Simulation summary

compound & symmetry & system & theory & remark & result & lab value \\
\hline
ordered Ga$_{0.25}$Al$_{0.75}$As$_{0.75}$Sb$_{0.25}$ & Cm & - & DD-RSH-CAM & - & theoretical lowest direct band-gap energy E$_{dir}$ 1.807 eV & - \\
VPd$_{3}$Cu$_{2}$ & P4/mmm & - & MS-PBEl & - & mean density of states in a window of roughly ±0.2 eV centred on E$_{F}$ 0.732 states/eV per atom & - \\
EuSnSeTe & R$\bar{3}$m & - & DFT-PBEsol & - & ΔE$_{f}$ -1.09 eV per atom & - \\
Sc$_{3}$MgAg$_{2}$ & P4/mmm & - & DFT-r2SCAN & - & c-axis resistivity–mean free path product 14.01 10⁻¹⁶ Ω m² & - \\
wurtzite CdSe & P63mc & -1% biaxial strain in the (10-10) plane & B1WC & - & theoretical E$_{g}$ 1.45 eV & unstrained CdSe (hexagonal, P63mc): band gap 1.7 eV \\
MgCuP & P6$_{3}$mc & - & DFT (LDA) & doubtful & electron band mass 0.41 mₑ & - \\
Na2ThBr3Cl3 & P31m & - & DFT (LDA) & doubtful & harmonic average of the effective mass of holes over crystal directions 2.036 mₑ & - \\
ordered Zn$_{2}$Sn$_{0.5}$Si$_{0.5}$O$_{4}$ & I$\bar{4}$ & - & MACE-MPA-0 (machine-learned potential) & - & ΔE$_{f}$ -1.84 eV per atom & - \\